compound  symmetry  case  theory  remark  result
the second transition state in the aqueous oxidation of the Ge-Si bond of Ge(SiH3)2(OH)-SiH3 (a cluster model of SiGe) by H2O2  -  3 further explicit waters, etchant at 1 mol/L, multistep oxidation; at this point: Ge-Si breaks  B3LYP-D4/C-PCM  -  germanium–silicon separation along the bond to the leaving group 2.623 Å; imaginary frequency (absolute value) 154 cm-1
amorphous oxide of Ga and Zn in the atomic ratio 1:5  -  O atom (bonded to 1 Ga and 3 Zn; 2.84 Å from the defect) at an O vacancy (charge 0; the missing O was bonded to 1 Ga and 3 Zn; nearest metals Zn at 1.3 Å, Zn at 1.6 Å, Zn at 1.8 Å, Ga at 2.3 Å and Zn at 3.3 Å)  r2SCAN  not checked against measurements; a learned potential made the glass; with the core hole its sign may differ  O 1s binding energy shift without final-state effects, relative to the O average in the defect-free film -0.10 eV; initial-state oxygen 1s core-electron binding energy minus that of the same atom without the defect 0.14 eV
otherwise clean pseudomorphic Si₀.₅Ge₀.₅(001)-2×1 on Si (−2.0% in-plane strain)  -  reaction SiH2* → SiH* + H* (decomposition of an adsorbed fragment; the group's H moves to a surface Ge atom that is bonded to its site) bridging neighbouring atoms of two dimers in one row (Si and Si), surface supercell of 2.36 nm²  HSE06-D3(BJ)//r²SCAN+rVV10  not checked against measurements; one random arrangement of the alloy; the reference surface relaxed to a lower form  reaction energy, E(products) − E(reactants) 0.56 eV; reaction energy to the product, at the best site found -0.05 eV
w-Al₀.₇₅Sc₀.₂₅N with 12.5% O on the anion sublattice and 4.17% compensating vacancies on the cation sublattice  -  zero stress, one Al₃₄Sc₁₂N₄₂O₆ special quasirandom structure (SQS), single-domain  PBEsol  not checked against measurements  elastic constant C11 287 GPa; elastic constant C12 137 GPa; elastic constant C13 115 GPa; elastic constant C33 214 GPa; elastic constant C44 92 GPa
ZB GaAs  -  Au-for-Ga substitution (Au_Ga)  G₀W₀@r²SCAN + r²SCAN relaxation energies  spin-orbit coupling matters here, and is left out; less sure for a partly filled d or f shell; not converged with the cell's size; not checked against measurements  E(−/2−) - E_VBM 0.87 eV
pristine TiN(100)  -  ordered monolayer of the amine C18H39N (R-NH2 → RNH2*, R = octadecyl), packing density 3.2 molecules/nm², 2 per supercell  BEEF-vdW on rev-vdW-DF2 geometries  not checked against measurements  energy change per molecule on reaction of the gas with the uncoated surface (negative if energy is released) -1.69 eV; bare-surface work function Φ_0 3.14 eV
amorphous SiO2 between TaN(001) electrodes with 4.0 more O per nm²  -  N atom (bonded to 6 Ta at 1.98 to 2.79 Å; 1.6 Å into the electrode from the electrode's outer plane) in a stack  LAK ΔSCF on r²SCAN geometries  atoms' shifts narrowly missed their lab check; one small model of the interface  nitrogen 1s photoelectron binding energy E_b below the Fermi level, calibrated to one experimental reference line 397.49 eV; N 1s chemical shift from the mean binding energy in the electrode interior -0.51 eV
h-BN  -  La-for-B substitution (La_B)  r²SCAN+rVV10  the spin is unsure  number of unpaired electrons in the +1 charge state 1; number of unpaired electrons in the 0 charge state 0.0; number of unpaired electrons in the -1 charge state 1; local magnetic moment on the La atom in charge state +1, within its PAW sphere 0.00 Bohr magnetons; local magnetic moment on the La atom in charge state -1, within its PAW sphere 0.21 Bohr magnetons
amorphous Ga2O3  -  Ga atom (bonded to 4 O; to 5 O without the defect; 2.36 Å from the defect) at an O vacancy (charge +2; the missing O was bonded to 4 Ga; nearest metals Ga at 2.1 Å, Ga at 2.2 Å, Ga at 2.3 Å, Ga at 2.4 Å and Ga at 3.3 Å)  r2SCAN  not checked against measurements; a learned potential made the glass; without the cell's charged background, about 0.2 eV higher per unit of positive charge; with the core hole its sign may differ  Ga 1s binding energy shift without final-state effects, relative to the Ga average in the defect-free film 0.41 eV; initial-state gallium 1s core-electron binding energy minus that of the same atom without the defect 0.35 eV
3C-SiC  F-43m  interstitial P  HSE06  a lower state may be missing; a charge may not be stable; the guest may have taken a host atom's site; this method missed its lab check  E(3+/2+) - E_VBM 1.01 eV; E_CBM - E(3+/2+) 1.22 eV
amorphous SiO₂ surface bearing 4.1 OH groups per nm²  -  bis(ethylcyclopentadienyl)ruthenium adsorbed on a full inhibitor layer of butylphosphonic acid (bound by BuPO3H2 + OH* → PC4H10O3* + H2O; 3.4 per nm²), supercell area of 1.45 nm²  r²SCAN+rVV10  one patch of a glass that a learned potential made; the slab has a lower form  shortest distance from the molecule's H to an inhibitor's O 2.53 Å; vertical position of the precursor's Ru atom relative to the topmost non-hydrogen atom of the unperturbed layer, positive above -0.5 Å; net Bader charge on the adsorbed molecule 0.02 e
cubic Cu  Fm3̄m  [111] tensile test at a constant confining pressure of 4 GPa, other stresses relaxed, stress and strain measured from the hydrostatically compressed state  r2SCAN  -  σ_true (tension, ε = 1%) 2.51 GPa; σ_true (tension, ε = 2.5%) 6.09 GPa; σ_true (tension, ε = 5%) 11.4 GPa; σ_true (tension, ε = 7.5%) 16.1 GPa; σ_true (tension, ε = 10%) 19.7 GPa